Computed values

Q: What does HSE give for HfMoSi2C4 (space group P3m1) (biaxially strained by -2% in the (0001) plane)?
A: The calculated E_gap is 0.0 eV.

Task: estimate the HSE result for SrCuYSe3 (space group P21/m) (on the lattice of SrCuBiSe3).
Answer: calculated E_gap 1.6 eV